Relaxed structures from a DFT study of vanadium (V, which isn't a vacancy) on Ti's site in TiO2 (I41/amd)

They can include metastable forms and reference structures, such as a clean host or a free molecule. Learned potentials proposed many of the starting structures, and made any amorphous part.

A periodic cell (O108Ti53V, charge -1, net moment 2 μB), relaxed in HSE06:
162
Lattice="-3.7775 7.5551 9.5809 -7.5551 3.7775 -9.5809 -13.2214 -1.8888 4.7904" pbc="T T T"
O -15.117 2.833 -6.404
O -11.344 2.834 -6.398
O -7.555 2.833 -6.354
Ti -13.209 2.832 -5.994
Ti -9.408 2.833 -6.003
Ti -5.705 2.833 -6.004
O -13.229 4.722 -5.569
O -9.449 4.726 -5.57
O -16.998 2.839 -4.009
O -13.224 2.833 -4.009
O -9.441 2.834 -4.008
O -5.665 2.833 -4.006
O -9.443 6.611 -4.01
Ti -17.001 4.723 -3.593
Ti -13.222 4.716 -3.594
Ti -9.445 4.711 -3.599
O -15.111 4.728 -3.174
O -11.333 4.719 -3.183
O -7.553 4.725 -3.177
O -16.99 0.942 -1.608
O -13.218 0.936 -1.616
O -9.44 0.936 -1.618
O -5.663 0.942 -1.614
O -1.887 0.951 -1.612
O -20.776 4.722 -1.615
O -16.996 4.719 -1.614
O -13.223 4.706 -1.62
O -9.44 4.705 -1.622
O -5.666 4.721 -1.617
O -13.219 8.492 -1.612
O -9.446 8.492 -1.612
Ti -15.127 0.942 -1.202
Ti -11.338 0.941 -1.202
Ti -7.558 0.941 -1.203
Ti -3.777 0.943 -1.195
Ti -18.888 4.724 -1.197
Ti -15.111 4.721 -1.198
Ti -11.332 4.716 -1.203
Ti -7.556 4.721 -1.202
Ti -11.333 8.485 -1.169
O -18.88 2.837 -0.778
O -15.106 2.831 -0.779
O -11.329 2.815 -0.788
O -7.551 2.829 -0.78
O -3.774 2.836 -0.777
O -18.885 6.612 -0.776
O -15.105 6.609 -0.779
O -11.331 6.579 -0.809
O -7.558 6.607 -0.779
O -11.333 10.389 -0.775
O -15.115 0.944 0.783
O -11.334 0.938 0.779
O -7.556 0.943 0.779
O -3.782 0.95 0.782
O -18.891 4.724 0.78
O -15.122 4.72 0.776
O -11.33 4.699 0.763
O -7.549 4.717 0.775
O -11.332 8.416 0.759
O -15.117 8.495 0.781
Ti -18.885 2.826 1.192
Ti -15.108 2.83 1.196
Ti -11.331 2.835 1.191
Ti -7.552 2.829 1.196
Ti -3.775 2.833 1.199
Ti -22.674 6.608 1.202
Ti -18.893 6.608 1.2
Ti -15.11 6.609 1.199
Ti -11.332 6.617 1.196
Ti -7.554 6.607 1.198
Ti -15.08 10.389 1.214
V -11.333 10.389 1.151
O -17.001 2.834 1.616
O -13.223 2.837 1.608
O -9.441 2.828 1.614
O -5.668 2.835 1.619
O -20.779 6.613 1.621
O -17.004 6.609 1.619
O -13.231 6.588 1.619
O -9.434 6.586 1.621
O -13.243 10.388 1.627
O -11.336 -0.938 3.178
O -15.114 2.848 3.17
O -11.33 2.849 3.168
O -7.556 2.835 3.174
O -3.782 2.831 3.179
O -18.892 6.61 3.178
O -15.116 6.617 3.176
O -11.331 6.615 3.172
O -7.551 6.611 3.178
Ti -13.221 -0.926 3.619
Ti -9.443 -0.946 3.594
Ti -17.002 2.837 3.592
Ti -13.222 2.843 3.588
Ti -9.446 2.837 3.592
Ti -5.669 2.834 3.596
Ti -1.89 2.835 3.596
Ti -20.781 6.615 3.598
Ti -17.002 6.616 3.594
Ti -13.223 6.615 3.591
Ti -9.445 6.613 3.592
Ti -5.668 6.613 3.598
O -9.449 0.949 4.012
O -13.221 0.978 3.984
O -17.001 4.724 4.013
O -13.222 4.739 4.007
O -9.44 4.724 4.014
O -5.666 4.722 4.015
O -20.787 8.499 4.016
O -17.007 8.499 4.013
O -13.228 8.5 4.011
O -9.435 8.496 4.013
O -13.222 -0.86 5.551
O -17.006 2.837 5.568
O -9.439 2.838 5.567
O -5.669 2.833 5.571
O -13.221 2.858 5.556
O -20.775 6.605 5.571
O -17.001 6.611 5.571
O -13.219 6.616 5.569
O -9.442 6.611 5.571
O -5.665 6.61 5.573
Ti -13.222 0.938 5.987
Ti -16.998 4.722 5.99
Ti -13.219 4.72 5.985
Ti -9.437 4.724 5.991
Ti -5.655 4.72 5.994
Ti -20.807 8.5 6.003
Ti -17.012 8.5 5.995
Ti -13.225 8.5 5.986
Ti -9.436 8.504 5.988
O -15.119 0.971 6.413
O -11.326 0.971 6.413
O -18.886 4.721 6.411
O -15.111 4.728 6.409
O -11.329 4.728 6.41
O -7.553 4.726 6.412
O -3.779 4.718 6.402
O -22.646 8.5 6.419
O -18.884 8.5 6.411
O -15.109 8.499 6.406
O -11.329 8.501 6.408
O -7.553 8.498 6.412
O -16.998 4.718 7.966
O -13.22 4.718 7.966
O -9.442 4.72 7.968
Ti -15.11 4.724 8.387
Ti -11.334 4.725 8.384
Ti -7.554 4.726 8.389
O -15.111 2.833 8.805
O -18.882 6.608 8.806
O -15.107 6.604 8.803
O -11.329 6.609 8.803
O -7.545 6.611 8.806
O -15.114 4.72 10.363
O -11.337 4.722 10.362
Ti -18.873 6.612 10.785
Ti -15.114 6.612 10.785
Ti -11.325 6.609 10.787
O -17 6.614 11.193
O -13.225 6.609 11.202
O -9.451 6.61 11.202

A periodic cell (O108Ti53V, charge +2, net moment 1 μB), relaxed in HSE06:
162
Lattice="-3.7775 7.5551 9.5809 -7.5551 3.7775 -9.5809 -13.2214 -1.8888 4.7904" pbc="T T T"
O -15.116 2.808 -6.398
O -11.331 2.827 -6.405
O -7.553 2.836 -6.407
Ti -13.219 2.831 -5.986
Ti -9.442 2.832 -5.992
Ti -5.67 2.847 -5.993
O -13.221 4.714 -5.565
O -9.443 4.72 -5.568
O -16.996 2.81 -4
O -13.229 2.826 -4.003
O -9.442 2.833 -4.009
O -5.676 2.833 -4.007
O -9.446 6.611 -4.015
Ti -17.003 4.692 -3.589
Ti -13.234 4.698 -3.593
Ti -9.461 4.719 -3.602
O -15.115 4.724 -3.179
O -11.333 4.713 -3.176
O -7.558 4.725 -3.151
O -13.221 0.947 -1.614
O -1.89 0.945 -1.622
O -17 0.953 -1.611
O -9.438 0.962 -1.608
O -5.668 0.967 -1.617
O -20.778 4.725 -1.619
O -17.002 4.717 -1.619
O -13.229 4.704 -1.62
O -9.45 4.75 -1.612
O -5.661 4.729 -1.611
O -13.231 8.511 -1.628
O -9.451 8.461 -1.615
Ti -11.338 0.949 -1.196
Ti -7.559 0.942 -1.199
Ti -3.777 0.944 -1.192
Ti -15.113 0.957 -1.204
Ti -18.891 4.724 -1.204
Ti -15.113 4.723 -1.201
Ti -11.338 4.717 -1.211
Ti -7.569 4.727 -1.234
Ti -11.332 8.509 -1.208
O -18.889 2.837 -0.77
O -15.111 2.833 -0.778
O -11.339 2.838 -0.774
O -3.771 2.833 -0.777
O -18.89 6.614 -0.771
O -15.117 6.612 -0.778
O -11.419 6.611 -0.804
O -11.343 10.379 -0.776
O -7.554 2.876 -0.729
O -7.511 6.597 -0.729
O -15.101 0.945 0.782
O -11.324 0.946 0.784
O -3.784 0.946 0.783
O -7.554 0.953 0.799
O -18.893 4.723 0.786
O -15.124 4.725 0.779
O -11.28 4.738 0.784
O -15.123 8.502 0.775
O -11.286 8.485 0.781
O -7.591 4.824 0.861
Ti -11.474 6.611 1.139
Ti -18.866 2.843 1.204
Ti -15.095 2.849 1.199
Ti -11.321 2.832 1.199
Ti -7.553 2.772 1.217
Ti -3.773 2.832 1.199
Ti -22.674 6.593 1.19
Ti -18.911 6.595 1.203
Ti -15.169 6.613 1.186
V -7.343 6.556 1.187
Ti -15.113 10.392 1.205
Ti -11.332 10.392 1.2
O -9.423 6.612 1.434
O -16.998 2.828 1.613
O -9.436 2.843 1.618
O -13.211 2.854 1.609
O -5.672 2.864 1.615
O -20.783 6.606 1.63
O -17.011 6.617 1.622
O -13.25 6.613 1.607
O -13.219 10.373 1.614
O -7.557 6.621 3.023
O -11.294 6.613 3.127
O -11.332 -0.969 3.177
O -15.1 2.828 3.167
O -11.325 2.823 3.172
O -7.555 2.796 3.185
O -3.78 2.828 3.172
O -18.894 6.595 3.185
O -15.106 6.616 3.179
Ti -9.446 -0.95 3.605
Ti -13.22 -0.948 3.593
Ti -17 2.824 3.588
Ti -13.22 2.824 3.588
Ti -9.444 2.825 3.592
Ti -5.665 2.829 3.589
Ti -1.888 2.831 3.584
Ti -20.793 6.606 3.604
Ti -17.019 6.615 3.606
Ti -13.256 6.616 3.615
Ti -9.495 6.621 3.665
Ti -5.637 6.622 3.666
O -13.215 0.939 4.008
O -9.449 0.923 4.017
O -16.958 4.719 4.002
O -13.193 4.725 4.009
O -9.409 4.721 3.993
O -5.698 4.722 4
O -20.782 8.457 4.043
O -16.996 8.494 4.019
O -13.204 8.497 4.013
O -9.42 8.5 3.997
O -9.46 6.611 5.543
O -5.66 6.613 5.538
O -13.221 -0.95 5.569
O -16.99 2.836 5.569
O -13.213 2.832 5.564
O -9.452 2.829 5.567
O -5.659 2.833 5.572
O -20.818 6.53 5.605
O -16.996 6.601 5.572
O -13.215 6.611 5.562
Ti -13.22 0.94 5.985
Ti -16.848 4.711 5.955
Ti -13.153 4.711 5.972
Ti -9.415 4.68 5.986
Ti -5.668 4.682 5.988
Ti -20.778 8.472 6.005
Ti -16.993 8.491 5.994
Ti -13.218 8.509 5.993
Ti -9.434 8.536 5.999
O -18.914 4.717 6.262
O -15.11 0.945 6.404
O -11.334 0.937 6.408
O -15.081 4.72 6.394
O -11.324 4.723 6.407
O -7.558 4.728 6.395
O -3.779 4.734 6.4
O -22.664 8.494 6.41
O -18.891 8.467 6.407
O -15.106 8.493 6.411
O -11.331 8.5 6.419
O -7.558 8.492 6.404
O -17.034 4.722 7.916
O -13.22 4.726 7.968
O -9.443 4.722 7.956
Ti -15.081 4.727 8.413
Ti -11.322 4.724 8.397
Ti -7.552 4.734 8.393
O -15.121 2.835 8.798
O -18.911 6.612 8.792
O -15.118 6.611 8.801
O -11.328 6.626 8.811
O -7.561 6.615 8.804
O -15.103 4.721 10.35
O -11.337 4.724 10.361
Ti -15.107 6.619 10.785
Ti -11.336 6.586 10.796
Ti -18.884 6.651 10.788
O -16.998 6.609 11.196
O -13.222 6.609 11.206
O -9.449 6.613 11.206

A periodic cell (O108Ti53V, charge +1), relaxed in HSE06:
162
Lattice="-3.7775 7.5551 9.5809 -7.5551 3.7775 -9.5809 -13.2214 -1.8888 4.7904" pbc="T T T"
O -15.116 2.815 -6.404
O -11.334 2.827 -6.406
O -7.556 2.832 -6.407
Ti -13.219 2.832 -5.99
Ti -9.442 2.831 -5.992
Ti -5.671 2.838 -5.993
O -13.222 4.716 -5.567
O -9.447 4.721 -5.568
O -17.001 2.826 -4.016
O -13.224 2.827 -4.009
O -9.443 2.833 -4.011
O -5.675 2.834 -4.012
O -9.446 6.61 -4.015
Ti -17.003 4.701 -3.599
Ti -13.235 4.702 -3.598
Ti -9.478 4.714 -3.603
O -15.113 4.724 -3.178
O -11.337 4.718 -3.179
O -7.56 4.724 -3.15
O -16.999 0.943 -1.616
O -13.22 0.947 -1.618
O -1.888 0.948 -1.621
O -9.44 0.956 -1.613
O -5.668 0.956 -1.613
O -20.779 4.721 -1.62
O -17.001 4.72 -1.62
O -13.225 4.72 -1.62
O -9.452 4.725 -1.614
O -5.665 4.736 -1.612
O -13.222 8.498 -1.622
O -9.444 8.482 -1.616
Ti -7.574 4.714 -1.256
Ti -11.337 0.948 -1.199
Ti -7.556 0.931 -1.215
Ti -3.78 0.946 -1.196
Ti -15.111 0.962 -1.206
Ti -18.892 4.723 -1.206
Ti -15.119 4.731 -1.199
Ti -11.35 4.723 -1.192
Ti -11.338 8.504 -1.196
O -18.886 2.834 -0.777
O -15.109 2.837 -0.779
O -11.336 2.832 -0.781
O -3.772 2.835 -0.779
O -18.89 6.611 -0.779
O -15.109 6.613 -0.778
O -11.331 6.611 -0.782
O -11.332 10.388 -0.782
O -7.555 2.872 -0.726
O -7.571 6.581 -0.69
O -15.107 0.948 0.781
O -11.324 0.942 0.777
O -7.555 0.937 0.798
O -3.786 0.947 0.78
O -18.891 4.719 0.778
O -15.113 4.725 0.779
O -11.327 4.721 0.775
O -15.11 8.502 0.777
O -11.332 8.503 0.774
O -7.558 4.801 0.895
Ti -7.555 2.728 1.222
Ti -18.858 2.818 1.194
Ti -15.091 2.846 1.199
Ti -11.321 2.834 1.195
Ti -3.776 2.831 1.196
V -7.432 6.489 1.196
Ti -22.653 6.597 1.199
Ti -18.893 6.579 1.205
Ti -15.09 6.614 1.2
Ti -11.276 6.613 1.184
Ti -15.111 10.389 1.2
Ti -11.333 10.388 1.196
O -16.999 2.828 1.612
O -13.216 2.836 1.611
O -9.437 2.846 1.612
O -5.672 2.846 1.617
O -20.78 6.601 1.622
O -17.005 6.616 1.622
O -13.215 6.612 1.617
O -9.419 6.618 1.604
O -13.223 10.391 1.617
O -7.525 6.625 3.081
O -11.332 -0.954 3.171
O -15.104 2.834 3.169
O -11.326 2.836 3.17
O -7.555 2.8 3.185
O -3.78 2.828 3.171
O -18.899 6.577 3.183
O -15.104 6.616 3.174
O -11.311 6.616 3.165
Ti -13.219 -0.946 3.593
Ti -9.449 -0.931 3.61
Ti -17.003 2.832 3.591
Ti -13.221 2.831 3.591
Ti -9.447 2.849 3.603
Ti -5.665 2.837 3.591
Ti -1.89 2.835 3.587
Ti -20.793 6.632 3.626
Ti -17.015 6.614 3.579
Ti -13.235 6.615 3.572
Ti -9.466 6.626 3.555
Ti -5.658 6.629 3.649
O -13.215 0.945 4.007
O -9.45 0.938 4.008
O -16.966 4.722 3.997
O -13.204 4.727 4.006
O -9.411 4.733 4
O -5.681 4.721 4.004
O -20.782 8.478 4.017
O -17.003 8.493 4.012
O -13.213 8.498 4.011
O -9.426 8.499 4.007
O -5.668 6.615 5.542
O -13.225 -0.943 5.565
O -17.012 2.839 5.566
O -13.217 2.837 5.562
O -9.449 2.838 5.56
O -5.661 2.833 5.57
O -20.784 6.584 5.579
O -17.011 6.603 5.57
O -13.216 6.612 5.568
O -9.435 6.614 5.56
Ti -13.222 0.945 5.982
Ti -16.893 4.722 5.96
Ti -13.17 4.729 5.97
Ti -9.412 4.727 5.977
Ti -5.651 4.692 5.988
Ti -20.779 8.443 5.997
Ti -17 8.487 5.987
Ti -13.225 8.493 5.985
Ti -9.43 8.486 5.983
O -18.967 4.725 6.286
O -11.335 0.944 6.405
O -15.113 0.952 6.402
O -15.103 4.722 6.384
O -11.327 4.727 6.405
O -7.552 4.725 6.404
O -3.778 4.73 6.403
O -22.669 8.498 6.408
O -18.887 8.493 6.408
O -15.108 8.49 6.405
O -11.33 8.498 6.418
O -7.555 8.501 6.407
O -17.038 4.721 7.908
O -13.23 4.723 7.959
O -9.444 4.724 7.961
Ti -15.096 4.723 8.397
Ti -11.325 4.714 8.382
Ti -7.556 4.726 8.388
O -15.122 2.834 8.795
O -18.891 6.618 8.796
O -15.122 6.606 8.795
O -11.334 6.619 8.805
O -7.554 6.613 8.802
O -15.109 4.719 10.344
O -11.338 4.716 10.358
Ti -18.88 6.645 10.785
Ti -15.104 6.614 10.778
Ti -11.34 6.559 10.793
O -16.999 6.61 11.193
O -13.223 6.605 11.195
O -9.448 6.606 11.201

A periodic cell (O108Ti53V, net moment 1 μB), relaxed in HSE06:
162
Lattice="-3.7775 7.5551 9.5809 -7.5551 3.7775 -9.5809 -13.2214 -1.8888 4.7904" pbc="T T T"
O -15.111 2.817 -6.401
O -11.331 2.83 -6.407
O -7.553 2.832 -6.411
Ti -13.221 2.836 -5.987
Ti -9.442 2.835 -5.992
Ti -5.662 2.838 -5.996
O -13.22 4.722 -5.571
O -9.443 4.721 -5.571
O -16.998 2.821 -4.01
O -13.222 2.832 -4.012
O -9.44 2.834 -4.014
O -5.665 2.832 -4.015
O -9.446 6.609 -4.014
Ti -16.998 4.693 -3.602
Ti -13.228 4.721 -3.6
Ti -9.46 4.719 -3.597
O -15.11 4.723 -3.179
O -11.335 4.722 -3.181
O -7.552 4.727 -3.168
O -16.996 0.929 -1.616
O -13.218 0.94 -1.618
O -1.885 0.941 -1.618
O -9.438 0.954 -1.612
O -5.664 0.953 -1.613
O -20.773 4.719 -1.618
O -16.996 4.717 -1.618
O -13.222 4.721 -1.622
O -9.449 4.71 -1.622
O -5.655 4.708 -1.622
O -13.221 8.501 -1.621
O -9.443 8.491 -1.617
Ti -15.114 0.948 -1.203
Ti -11.334 0.943 -1.196
Ti -3.774 0.947 -1.196
Ti -7.554 0.958 -1.203
Ti -18.884 4.728 -1.202
Ti -15.113 4.725 -1.2
Ti -11.338 4.718 -1.198
Ti -7.554 4.762 -1.242
Ti -11.331 8.503 -1.205
O -18.88 2.83 -0.783
O -15.106 2.831 -0.784
O -11.335 2.831 -0.779
O -3.766 2.832 -0.78
O -18.883 6.612 -0.78
O -15.107 6.611 -0.782
O -11.332 6.609 -0.783
O -7.552 6.586 -0.816
O -11.328 10.388 -0.783
O -7.551 2.854 -0.738
O -15.106 0.943 0.775
O -11.322 0.944 0.781
O -7.555 0.946 0.8
O -3.784 0.946 0.78
O -18.883 4.719 0.776
O -15.107 4.72 0.773
O -11.334 4.721 0.773
O -7.554 4.791 0.83
O -15.111 8.501 0.776
O -11.348 8.503 0.771
Ti -18.864 2.819 1.192
Ti -15.095 2.828 1.193
Ti -11.323 2.831 1.197
Ti -7.553 2.768 1.203
Ti -3.774 2.832 1.199
Ti -22.652 6.61 1.202
Ti -18.89 6.593 1.201
Ti -15.103 6.609 1.194
Ti -11.318 6.612 1.183
Ti -15.111 10.386 1.199
Ti -11.331 10.383 1.195
V -7.552 6.5 1.261
O -16.991 2.832 1.609
O -13.215 2.833 1.614
O -9.436 2.849 1.615
O -5.669 2.85 1.615
O -20.773 6.6 1.617
O -16.998 6.611 1.616
O -13.224 6.612 1.619
O -9.463 6.631 1.611
O -13.222 10.393 1.615
O -7.553 6.603 3.124
O -11.327 -0.955 3.177
O -15.104 2.831 3.169
O -11.327 2.831 3.173
O -7.554 2.821 3.184
O -3.776 2.833 3.172
O -18.885 6.601 3.175
O -15.109 6.61 3.173
O -11.335 6.61 3.176
Ti -9.442 -0.962 3.616
Ti -13.216 -0.945 3.591
Ti -16.992 2.831 3.592
Ti -13.216 2.833 3.594
Ti -9.44 2.836 3.604
Ti -5.667 2.844 3.595
Ti -1.886 2.837 3.593
Ti -20.777 6.563 3.618
Ti -17.004 6.616 3.588
Ti -13.234 6.613 3.588
Ti -9.477 6.622 3.58
Ti -5.63 6.624 3.578
O -13.216 0.943 4.01
O -9.443 0.935 4.012
O -16.994 4.72 4.009
O -13.22 4.723 4.012
O -9.437 4.726 4.008
O -5.666 4.727 4.006
O -20.775 8.474 4.026
O -16.996 8.499 4.01
O -13.219 8.5 4.012
O -9.44 8.497 4.011
O -13.218 -0.946 5.567
O -16.993 2.832 5.564
O -13.217 2.832 5.567
O -9.445 2.834 5.565
O -5.665 2.837 5.566
O -20.774 6.563 5.578
O -16.982 6.613 5.565
O -13.219 6.613 5.57
O -9.444 6.614 5.567
O -5.666 6.614 5.566
Ti -13.219 0.94 5.986
Ti -17.006 4.723 5.975
Ti -13.223 4.723 5.985
Ti -9.438 4.716 5.981
Ti -5.662 4.727 5.984
Ti -20.773 8.424 5.977
Ti -16.996 8.495 5.987
Ti -13.221 8.498 5.988
Ti -9.433 8.49 5.988
O -15.108 0.944 6.405
O -11.33 0.943 6.405
O -18.863 4.741 6.402
O -15.1 4.722 6.411
O -11.328 4.726 6.409
O -7.554 4.725 6.404
O -3.776 4.727 6.404
O -22.664 8.484 6.404
O -18.884 8.485 6.404
O -15.104 8.502 6.409
O -11.329 8.507 6.418
O -7.553 8.5 6.407
O -16.99 4.721 7.968
O -13.213 4.724 7.967
O -9.44 4.724 7.964
Ti -15.093 4.721 8.381
Ti -11.323 4.727 8.376
Ti -7.552 4.726 8.381
O -15.101 2.833 8.801
O -18.885 6.608 8.799
O -15.101 6.61 8.804
O -11.328 6.62 8.811
O -7.553 6.612 8.802
O -15.102 4.72 10.361
O -11.331 4.719 10.361
Ti -18.879 6.607 10.779
Ti -15.097 6.606 10.781
Ti -11.336 6.574 10.785
O -16.993 6.612 11.197
O -13.217 6.604 11.2
O -9.445 6.611 11.2

A periodic cell (O108Ti53V, net moment 1 μB), relaxed in HSE06:
162
Lattice="-3.7775 7.5551 9.5809 -7.5551 3.7775 -9.5809 -13.2214 -1.8888 4.7904" pbc="T T T"
O -15.098 2.831 -6.412
O -11.308 2.833 -6.447
O -7.576 2.832 -6.37
Ti -13.205 2.833 -5.981
Ti -5.714 2.833 -6.014
Ti -9.403 2.835 -5.943
O -13.207 4.721 -5.573
O -9.451 4.73 -5.566
O -17.012 2.834 -4.012
O -13.217 2.833 -4.023
O -9.439 2.833 -4.019
O -5.675 2.833 -4.013
O -9.445 6.616 -4.005
Ti -16.996 4.725 -3.592
Ti -13.218 4.727 -3.593
Ti -9.443 4.741 -3.588
O -15.107 4.719 -3.175
O -11.331 4.719 -3.175
O -7.555 4.727 -3.174
O -17.02 0.942 -1.632
O -13.229 0.942 -1.621
O -9.445 0.939 -1.618
O -5.664 0.947 -1.617
O -1.882 0.942 -1.614
O -20.774 4.723 -1.613
O -16.994 4.721 -1.614
O -13.219 4.716 -1.618
O -9.443 4.72 -1.616
O -5.665 4.716 -1.617
O -13.213 8.502 -1.612
O -9.443 8.502 -1.613
Ti -15.13 0.945 -1.219
Ti -11.338 0.941 -1.205
Ti -7.549 0.946 -1.203
Ti -3.769 0.944 -1.201
Ti -18.883 4.721 -1.193
Ti -15.109 4.719 -1.197
Ti -11.332 4.706 -1.194
Ti -7.551 4.723 -1.198
Ti -11.321 8.465 -1.183
O -18.889 2.834 -0.78
O -15.116 2.829 -0.782
O -11.332 2.827 -0.783
O -7.555 2.831 -0.78
O -3.774 2.832 -0.776
O -18.884 6.612 -0.776
O -15.105 6.61 -0.778
O -11.33 6.604 -0.783
O -7.551 6.61 -0.777
O -11.337 10.388 -0.728
O -15.112 0.944 0.777
O -11.334 0.943 0.778
O -7.554 0.943 0.778
O -3.761 0.939 0.78
O -18.885 4.722 0.78
O -15.109 4.72 0.776
O -11.331 4.714 0.774
O -7.549 4.719 0.778
O -15.094 8.503 0.78
O -11.312 8.476 0.784
V -11.439 10.386 1.135
Ti -18.885 2.822 1.192
Ti -15.108 2.822 1.195
Ti -11.33 2.834 1.202
Ti -7.553 2.829 1.197
Ti -3.774 2.832 1.197
Ti -22.663 6.622 1.201
Ti -18.887 6.607 1.197
Ti -15.107 6.604 1.195
Ti -11.327 6.619 1.211
Ti -7.555 6.607 1.197
Ti -15.171 10.386 1.192
O -16.999 2.831 1.616
O -13.221 2.834 1.616
O -9.441 2.832 1.618
O -5.663 2.827 1.616
O -20.775 6.613 1.619
O -16.996 6.616 1.615
O -13.221 6.607 1.619
O -9.438 6.594 1.622
O -13.149 10.388 1.564
O -11.33 -0.946 3.176
O -15.109 2.832 3.173
O -11.33 2.834 3.174
O -7.551 2.832 3.174
O -3.776 2.839 3.175
O -18.885 6.611 3.176
O -15.11 6.603 3.174
O -11.331 6.609 3.176
O -7.552 6.61 3.177
Ti -13.21 -0.909 3.608
Ti -9.435 -0.947 3.603
Ti -17 2.834 3.591
Ti -13.224 2.848 3.593
Ti -9.441 2.836 3.594
Ti -5.665 2.837 3.593
Ti -1.893 2.839 3.593
Ti -20.77 6.615 3.597
Ti -16.996 6.613 3.591
Ti -13.224 6.614 3.592
Ti -9.438 6.613 3.597
Ti -5.666 6.615 3.593
O -13.218 0.949 4.009
O -9.437 0.944 4.013
O -16.998 4.721 4.012
O -13.219 4.722 4.011
O -9.44 4.721 4.015
O -5.663 4.723 4.014
O -20.781 8.5 4.009
O -16.988 8.501 4.006
O -13.232 8.492 4.014
O -9.447 8.498 4.011
O -13.201 -0.923 5.575
O -17 2.833 5.57
O -13.221 2.837 5.567
O -9.438 2.834 5.57
O -5.663 2.833 5.57
O -20.79 6.61 5.57
O -17.004 6.612 5.567
O -13.221 6.608 5.573
O -9.438 6.611 5.571
O -5.662 6.614 5.569
Ti -13.215 0.931 6.003
Ti -16.999 4.719 5.988
Ti -13.217 4.707 5.995
Ti -9.437 4.724 5.99
Ti -5.656 4.728 5.99
Ti -20.846 8.496 5.997
Ti -17.025 8.494 5.992
Ti -13.232 8.476 5.995
Ti -9.446 8.507 5.985
O -15.109 0.949 6.412
O -11.326 0.96 6.413
O -18.887 4.724 6.407
O -15.111 4.723 6.408
O -11.328 4.723 6.408
O -7.548 4.723 6.41
O -3.773 4.727 6.411
O -22.71 8.5 6.398
O -18.897 8.503 6.403
O -15.113 8.499 6.408
O -11.332 8.497 6.407
O -7.551 8.504 6.408
O -16.998 4.722 7.964
O -13.219 4.718 7.964
O -9.439 4.719 7.966
Ti -15.11 4.724 8.381
Ti -11.324 4.722 8.383
Ti -7.543 4.723 8.382
O -15.109 2.836 8.806
O -18.893 6.613 8.8
O -15.113 6.61 8.801
O -11.335 6.61 8.8
O -7.561 6.611 8.793
O -15.108 4.726 10.361
O -11.334 4.724 10.36
Ti -18.887 6.616 10.779
Ti -15.124 6.617 10.78
Ti -11.364 6.609 10.774
O -16.996 6.613 11.2
O -13.22 6.614 11.198
O -9.439 6.612 11.178
